r2SCAN molecular dynamics predicts that the recoil ejection of S from the surface of GaAs(100)-(2×2), ending in As-S pairs (S given 7.263 eV along the outward surface normal, 2 S-Ga and 1 S-As bonds to the rest of the surface, Δz = 0.35 Å below the highest atom, 1.28 nm² cell, 0 K, single run) has a rise of the S (at 8.2 fs) of 0.53 Å, a rise of the S (at 17.11 fs) of 1.07 Å, a rise of the S (at 25.59 fs) of 1.51 Å, a rise of the S (at 37.97 fs) of 2.03 Å, a rise of the S (at 53.56 fs) of 2.54 Å and a rise of the S (at 71.24 fs) of 3.02 Å. r2SCAN ΔSCF on r2SCAN+rVV10 geometries predicts that a C atom (in C8H21N2Si; bonded to N and 3 C; one of 2 alike) of reacted SiH2(NHtBu)2 (split into C8H21N2Si (on Cu and O) and OH (with O from the slab, with no bond to the surface)) on bare Cu2O(111) surface (surface concentration Γ = 0.81 nm⁻²) (remark: its lab check passed, but had no case like this; another termination may be more stable; the surface is metastable, as it has a lower form; includes a rearrangement of the slab; other products may be lower) has a core-level C 1s binding energy (from the vacuum level of the adsorbate-free surface, calibrated to one measured line) of 291.60 eV. DFT-HSE06 predicts that Sc on Al's site next to interstitial H in wurtzite AlN (P63mc) (in its lowest form at each charge) (remark: not checked against measurements) has a change in formation energy at a hydrostatic volume change of -1.5% (charge +1, Fermi level at the valence band top) of 176 meV, a change in formation energy at a hydrostatic volume change of +1.5% (charge +1, Fermi level at the valence band top) of -172 meV, a change in formation energy at -2% biaxial strain in the (001) plane (charge +1, Fermi level at the valence band top) of 231 meV, a change in formation energy at +2% biaxial strain in the (001) plane (charge +1, Fermi level at the valence band top) of -241 meV, a change in formation energy at -1% strain under uniaxial stress along [100] in the most favourable orientation (charge +1, Fermi level at the valence band top) of 32 meV and a change in formation energy at +1% strain under uniaxial stress along [100] in the most favourable orientation (charge +1, Fermi level at the valence band top) of -50 meV. LAK on r2SCAN geometries predicts that an In atom (bonded to 6 O; 2.59 Å from the defect) at interstitial H (charge +1; as a hydroxyl; nearest metals In at 2.6 Å, In at 2.6 Å, In at 2.8 Å, Zn at 2.9 Å and Zn at 3.1 Å) in non-crystalline In-Zn oxide of metal composition In:Zn = 1:1 (remark: such values missed their lab check, which had only other elements; a learned potential made the glass) has a quadrupole coupling C_Q of ¹¹⁵In of 129 MHz. HSE06 (partly with r2SCAN force constants) + T-matrix and Boltzmann transport predicts that an aluminum interstitial defect (Al_i) in diamond cubic elemental silicon (charge state +2, 1 unpaired electron, free-carrier scattering neglected, defect concentration 1 × 10²⁰ cm⁻³) (remark: the same calculation in r2SCAN missed its lab check on dopants that give free carriers; leaves out scattering by the defect's spin or reorientation) has a mean phonon-defect scattering rate (1 THz) of 0.034 ns⁻¹, a mean phonon-defect scattering rate (1.5 THz) of 0.21 ns⁻¹, a mean phonon-defect scattering rate (2 THz) of 0.91 ns⁻¹, a mean phonon-defect scattering rate (3 THz) of 19 ns⁻¹, a mean phonon-defect scattering rate (4 THz) of 78 ns⁻¹ and a mean phonon-defect scattering rate (6 THz) of 66 ns⁻¹. PBE0-D3(BJ) on r2SCAN+rVV10 geometries predicts that the reaction W-O + HBr → W-Br + H-O of one molecule with one W-O bond in a-WO3 (at one 1.7 Å bond picked for a low transition state, with the attacked W bonded to 4 O, and the leaving O to 1 W) (remark: a learned potential made the glass; its cells are open ones, with large voids; the molecule splits at another bond first; the attacked bond doesn't fully break) has a theoretical gap of the cell at Γ (in the product) of 3.62 eV. r2SCAN ΔSCF on r2SCAN+rVV10 geometries predicts that an O atom (in C11H10Co2O5; bonded to C; one of 5 alike) of the adsorbed product of the step CCTBA → CO* + C11H10Co2O5* (CCTBA dissociates at its Co-C bond) on clean α-Al2O3(0001) surface (surface concentration Γ = 0.73 nm⁻²) (remark: not checked against measurements; the product may have lower forms; less sure, as electrons probably drifted into a level that the hole pulls down) has a core-level O 1s binding-energy shift (relative to O bonded to C in gaseous CCTBA) of -1.24 eV and a final-state (screening) part of the O 1s shift (relative to O bonded to C in gaseous CCTBA) of -0.96 eV. DFT-HSE06 predicts that the nitrogen–vacancy pair (V_Ge–N_Ge) in diamond-cubic germanium (Fd-3m) (at the measured lattice, charge 0, spin 1/2, about Cs symmetry, nucleus: Ge with 4 Ge at 2.45 to 2.46 Å, 4.13 Å from the atom with the most spin) (remark: probably depends on the cell's size; sensitive to the k-mesh; rough, as it's sensitive to the k-mesh; the isotropic part lacks core polarization) has an isotropic ⁷³Ge hyperfine coupling a of -6.71 MHz and an axial ⁷³Ge hyperfine coupling b (A∥ = a + 2b) of -2.25 MHz. r2SCAN+rVV10 gives the reaction Hf* + F* + Ga(NMe2)3(g) → Hf(NMe2)* + GaF(NMe2)2(g) at the added Hf atom (originally bonded to 6 F) on (100) HfF4 with one additional HfF4 unit (surface unit cell of 1.52 nm²) (remark: not checked against measurements) a reaction energy of the ligand's uptake of 0.04 eV. DD-PBE0 gives chlorine incorporated in place of oxygen in an amorphous oxide of In, Ga and Zn in the atomic ratio 3:1:1 (at the position of a host O atom formerly bound to In (2.06 Å), In (2.06 Å) and In (2.17 Å)) (remark: a learned potential made the glass; not checked against measurements; one site in one model) a Fermi level, counted upwards from the conduction band minimum, at which the ion takes two electrons and parts into a neutral O vacancy and a distant ion (charge +1) of 0.09 eV. HSE06 ΔSCF on r2SCAN+rVV10 geometries gives a Cl atom (in Cl3Ti; bonded to Ti) of the adsorbed product of the step O-H* + TiCl4 → O-TiCl3* + HCl on bixbyite (Ia-3) Y2O3 with a hydroxylated (111) face carrying bridging OH at an areal density of 3.1 nm⁻² (surface concentration Γ = 0.52 nm⁻²) (remark: not checked against measurements; the product may have lower forms) a core-level Cl 2p3/2 binding-energy shift (relative to Cl bonded to Ti in gaseous TiCl4) of -4.10 eV. r2SCAN+rVV10 predicts that atomic N adsorbed on GaN(0001), with three Cl for every four top Ga atoms (coverage 0.95 per nm², reacted: NCl (with Cl from the surface, on Ga)) (remark: not checked against measurements; the slab has an unscreened polarization field; other products may be lower) has a reactive adsorption energy from the gas (negative if exothermic) of -1.76 eV. harmonic transition-state theory on RPBE//rev-vdW-DF2 predicts that the reaction Mo(C6H6)2* + O* → Mo(cyclo[CCHCHCHCHCH])(C6H6)* + OH* on Mo(321) (remark: an adsorbate's ring lies on the surface, and has nearly left its metal; the barrier may be far too high, as the path may not begin at the reactant's lowest pose) has a log10 of the forward rate constant in s⁻¹ (200 °C, per site at unit coverages) of -7.3, a log10 of the forward rate constant in s⁻¹ (300 °C, per site at unit coverages) of -3.9, a log10 of the forward rate constant in s⁻¹ (400 °C, per site at unit coverages) of -1.5 and a log10 of the backward rate constant in s⁻¹ (300 °C, per site at unit coverages) of -4.7. ωB97M-V/SMD//B3LYP-D4 predicts that the intermediate in the aqueous cleavage of the Si-O bond of Si(CH2OH)(OH)2-OSiH3 (a cluster model of a low-k film or a silane's monolayer) by water (helped by H3PO4) (3 further explicit waters, etchant at 1 mol/L, associative path; at this point: adduct) has a Si-O Wiberg bond order (bond to the leaving group) of 0.50, an intrinsic atomic orbital charge on the central Si of 1.75 e and an intrinsic atomic orbital charge on the leaving O of -1.01 e. r2SCAN on HSE06 geometries gives a tantalum–scandium defect pair (Ta_Zr–Sc_Zr) in monoclinic zirconium oxide (charge -1, spin 1/2, about C1 symmetry, nucleus: Zr with 7 O at 2.06 to 2.26 Å, 3.47 Å from the atom with the most spin) a net spin on the atom (in its Voronoi cell) of 0.021 electrons. PBEsol ΔSCF on r2SCAN+rVV10 geometries gives a Sn atom (bonded to 4 N, and to O of the surface) of intact adsorbed Sn(NMe2)4 on dehydrated amorphous SiO2 with strained, exposed Si sites and 1.4 free OH/nm² (surface concentration Γ = 0.69 nm⁻²) (remark: its lab check passed, but had no case like this; one small patch, and a learned potential made the glass; the surface is metastable, as it has a lower form; its calibration, in a metal, may not carry over) a core-level Sn 3d5/2 binding energy (from the vacuum level of the adsorbate-free surface, calibrated to one measured line) of 492.60 eV.